| formula | space group | case | lab value | method | E$_{form}$ [eV per atom] |
|---|---|---|---|---|---|
| orthorhombic Sb$_2$O$_3$ | Pccn, no. 56 | - | formation enthalpy = -165.4 kcal/mol (I, orthorhombic, 298 K) | r2SCAN meta-GGA | -1.40 |
| orthorhombic GeIrO$_4$ | Cmmm, no. 65 | - | - | r2SCAN meta-GGA | -1.28 |
| tetragonal BeCu$_2$GeSe$_4$ | I-4, no. 82 | - | - | r2SCAN meta-GGA | -0.46 |
| orthorhombic AlPS$_4$ | P222, no. 16 | - | - | r2SCAN+rVV10 | -0.67 |
| Lu2Ru | I4/mcm | - | - | r2SCAN meta-GGA | -0.41 |
| triclinic WHfO$_4$ | P-1, no. 2 | - | - | r2SCAN meta-GGA | -2.84 |
| cubic RbGe | P-43n, no. 218 | - | - | r2SCAN meta-GGA | -0.28 |
| orthorhombic WTiB$_2$ | Amm2, no. 38 | - | - | r2SCAN meta-GGA | -0.83 |
| orthorhombic ZnSr$_2$S$_3$ | Pnma, no. 62 | - | - | r2SCAN+rVV10 | -1.96 |
| orthorhombic RaBrCl | Pnma, no. 62 | - | - | r2SCAN+rVV10 | -2.69 |
| cubic Bi$_2$Pd$_3$S$_2$ | I2$_1$3, no. 199 | - | - | r2SCAN meta-GGA | -0.39 |
| orthorhombic Sr$_3$Li$_4$P$_4$ | Immm, no. 71 | - | - | r2SCAN+rVV10 | -1.10 |
| orthorhombic IrYGe$_2$ | Immm, no. 71 | - | - | r2SCAN meta-GGA | -0.88 |
| orthorhombic BiAgSBr$_2$ | Cmcm, no. 63 | - | - | r2SCAN+rVV10 | -0.57 |
| hexagonal Sc$_2$O$_2$S | P6$_3$/mmc, no. 194 | - | formation enthalpy = -1828 kJ/mol (hexagonal, 298 K) | r2SCAN meta-GGA | -3.34 |
| TbIrIn5 | P4/mmm, No. 123 | - | - | r2SCAN meta-GGA | -0.50 |
| monoclinic AlGa$_2$Fe$_6$ | C2/m, no. 12 | - | - | r2SCAN meta-GGA | -0.13 |
| hexagonal GaHfPd$_2$ | P6$_3$/mmc, no. 194 | - | - | r2SCAN meta-GGA | -0.77 |
| orthorhombic C$_2$N$_2$S$_3$ | Pnma, no. 62 | - | - | r2SCAN+rVV10 | 0.44 |
| GaCr$_2$C MAX phase | P6$_3$/mmc, no. 194 | - | - | GGA-PBEsol | -0.20 |
| orthorhombic Rh$_2$Pr$_3$Ge$_3$ | Cmcm, no. 63 | no spin | - | r2SCAN meta-GGA | -0.93 |
| Cs2Sr3I8 | C2/m | - | - | r2SCAN+rVV10 | -1.87 |
| Ra2Ag2O5 | Pna21 | - | - | r2SCAN+U+rVV10 | -1.43 |
| Ti2Ni3Zn | P-3m1 | - | - | GGA-PBEsol | -0.40 |
| Ta2Cr3B4 | P21/c | - | - | r2SCAN meta-GGA | -0.61 |
| orthorhombic Ag$_3$Pr$_2$CsTe$_5$ | Cmcm, no. 63 | - | - | r2SCAN+rVV10 | -1.07 |
| ferberite (WFeO$_4$) | - | - | formation enthalpy = -1155 kJ/mol, or -1.9951 eV/atom (298 K) | HSE06 hybrid DFT | -2.00 |
| tetragonal Ta$_5$Ca$_2$O$_9$ | P4/mmm, no. 123 | - | - | r2SCAN meta-GGA | -2.74 |
| orthorhombic Fe$_3$Mn$_{13}$ | Amm2, no. 38 | - | - | r2SCAN meta-GGA | 0.04 |
| tetragonal Au$_8$Ir | I4/mmm, no. 139 | - | - | r2SCAN meta-GGA | 0.16 |
| orthorhombic Ti$_2$PbCaO$_6$ | Amm2, no. 38 | - | - | r2SCAN meta-GGA | -2.98 |
| monoclinic Ta$_3$AlO$_9$ | C2/c, no. 15 | - | - | r2SCAN meta-GGA | -2.94 |